Formula; Space group; Method; Result
YCu2Br6; C2/c; r2SCAN+U+rVV10; "mean Bader charge (Y) 2.09 e; mean Bader charge (Cu) 0.64 e; mean Bader charge (Br) -0.56 e"
K2Ag2TeSe4; C2/m; r2SCAN+rVV10; "mean Bader charge (K) 0.80 e; mean Bader charge (Ag) 0.22 e; mean Bader charge (Te) 0.92 e; mean Bader charge (Se) -0.74 e"
Zr2NbIn; P4/mmm; r²SCAN; "mean Bader charge (Zr) 0.86 e; mean Bader charge (Nb) -0.48 e; mean Bader charge (In) -1.24 e"
Rb3NaIrO4; C2/c; r²SCAN; "mean Bader charge (Rb) 0.83 e; mean Bader charge (Na) 0.86 e; mean Bader charge (Ir) 1.31 e; mean Bader charge (O) -1.17 e"
TaMoFe4; F-43m; r²SCAN; "mean Bader charge (Ta) 1.00 e; mean Bader charge (Mo) 0.12 e; mean Bader charge (Fe) -0.28 e"
Sr2PtZnN; P21/m; r²SCAN; "mean Bader charge (Sr) 1.42 e; mean Bader charge (Pt) -1.46 e; mean Bader charge (Zn) 0.37 e; mean Bader charge (N) -1.74 e"
CsRb3Np2Te6; C2/m; r2SCAN+rVV10; "mean Bader charge (Cs) 0.72 e; mean Bader charge (Rb) 0.79 e; mean Bader charge (Np) 1.69 e; mean Bader charge (Te) -1.08 e"
Bi2ZnO4; C2/m; r²SCAN; "mean Bader charge (Bi) 1.84 e; mean Bader charge (Zn) 1.34 e; mean Bader charge (O) -1.25 e"
ScTaNi2Pt4; Pmm2; r²SCAN; "mean Bader charge (Sc) 1.67 e; mean Bader charge (Ta) 1.73 e; mean Bader charge (Ni) 0.05 e; mean Bader charge (Pt) -0.87 e"
CuTeF6; Cc; r2SCAN+U; "mean Bader charge (Cu) 1.44 e; mean Bader charge (Te) 2.82 e; mean Bader charge (F) -0.71 e"
ScCoGe; P-62m; r²SCAN; "mean Bader charge (Sc) 1.55 e; mean Bader charge (Co) -0.30 e; mean Bader charge (Ge) -1.25 e"
CsSrYCl6; P312; r2SCAN+rVV10; "mean Bader charge (Cs) 0.90 e; mean Bader charge (Sr) 1.63 e; mean Bader charge (Y) 2.19 e; mean Bader charge (Cl) -0.79 e"
La3Au2Ga4; C2/m; r²SCAN; "mean Bader charge (La) 1.51 e; mean Bader charge (Au) -1.35 e; mean Bader charge (Ga) -0.46 e"
Ti3S; I-4; r²SCAN; "mean Bader charge (Ti) 0.61 e; mean Bader charge (S) -1.84 e"
CsRbGeOS2; C2/m; r2SCAN+rVV10; "mean Bader charge (Cs) 0.83 e; mean Bader charge (Rb) 0.83 e; mean Bader charge (Ge) 1.83 e; mean Bader charge (O) -1.30 e; mean Bader charge (S) -1.09 e"
Y4RhAl12; Im-3m; r²SCAN; "mean Bader charge (Y) 1.38 e; mean Bader charge (Rh) -3.56 e; mean Bader charge (Al) -0.16 e"